wurtzite AlN in P63mc, C on N's site next to Ti on Al's site, charge -1, spin 1/2, about Cs symmetry, nucleus: Al with 4 N at 1.85 to 1.90 Å, 3.14 Å from the atom with the most spin, mean of 2 alike / HSE06 (remark: the sign means little, as η is near 1) / quadrupole coupling eQVzz/h of ²⁷Al 2.84 MHz / field-gradient asymmetry η 0.90
amorphous Ga2O3 (a-Ga2O3), O atom (bonded to 3 Ga at 1.82 to 1.94 Å) (the higher in coupling of 2 such), pristine structure from quench run 8 / LAK on r²SCAN geometries (remark: such values missed their lab check; a learned potential made the glass) / quadrupole coupling C_Q of ¹⁷O 6.32 MHz
amorphous SiO2 bearing 4.1 OH groups per square nanometer, C atom (in CH4Si; bonded to 3 H and Si) of the adsorbed product of the step O-H* + O-SiH2Me* → (O)2SiHMe* + H2 (earlier: SiH3Me binds at O-H and loses H as H2), adsorbed at an areal density of 0.69/nm² / r²SCAN on r²SCAN+rVV10 geometries (remark: one small patch, and a learned potential made the glass; the surface is metastable, as it has a lower form; the product may have lower forms) / Bader charge of C (ground state) -0.78 e / Bader charge of C (with the core hole, counting its charge) -1.43 e / adsorbate's gain of Bader electrons with the core hole (which overstates the charge transfer) 0.12
θ-Al2O3 in C2/m, #12, complex of Ga substituting for Al and N substituting for O, charge 0, spin 1/2, on the Al site with 4 O at a mean 1.77 Å and the O site with 3 Al at a mean 1.79 Å, about C1 symmetry, nucleus: O with 3 Al at 1.75 to 1.88 Å, 2.72 Å from the atom with the most spin / r²SCAN on HSE06 geometries / quadrupole coupling eQVzz/h of ¹⁷O 2.79 MHz / net spin on the atom (in its Voronoi cell) 0.016 electrons
β-Si3N4 in P63/m, Hf on Si's site next to Mg on Si's site, charge -2, atom: Mg with 4 N at 1.92 to 1.98 Å, part of the defect / r²SCAN ΔSCF (remark: such values missed their lab check, which had only other elements; the frozen core may make Mg's shifts 10 to 20% too large) / core-level Mg 2p binding-energy shift (relative to Mg on Si's site at charge -2) 0.12 eV / initial-state part of the Mg 2p shift (relative to Mg on Si's site at charge -2) 0.20 eV / final-state (screening) part of the Mg 2p shift (relative to Mg on Si's site at charge -2) -0.08 eV
ScF3(100) surface at a six-coordinate site, reaction Sc* + 3 F* + Si(CH3)3(OCH3)(g) → Sc vacancy + ScF2(OCH3)(g) + SiF(CH3)3(g) at a top Sc atom (originally bonded to 6 F), periodic surface cell, 1.62 nm² in area / HSE06-D3(BJ)//r²SCAN+rVV10 (remark: r2SCAN+rVV10 missed its lab check on which materials etch; includes a rearrangement of the surface; the vacancy's form may be peculiar to r2SCAN+rVV10) / overall reaction energy per atom removed 5.02 eV
the reaction Ni(CH2CHCH2)(Cp)* → Ni(Cp)* + CH2CHCH2* on Ni-terminated δ-Ni2Si(100) (axes b < a < c) precovered with 22.9 Ni per nm², 1.05 nm² cell / rev-vdW-DF2 (remark: this method missed its lab check on clean surfaces' barriers; an adsorbate's ring lies on the surface, and has nearly left its metal; an adsorbed state may be short-lived; the barrier may be too high, as the path starts above the reactants' lowest state; the program warned about an electronic state; no saddle was found on the path) / energy of the proposed path's top above the adsorbed reactant 0.29 eV
4H-SiC in P63mc, Ga on Si's site next to O on C's site, in its lowest form at each charge / r2SCAN (remark: not checked against measurements) / lowest principal value of the elastic dipole (positive if it expands the crystal) (charge 0) 3.2 eV / middle principal value of the elastic dipole (positive if it expands the crystal) (charge 0) 4.1 eV / highest principal value of the elastic dipole (positive if it expands the crystal) (charge 0) 14.2 eV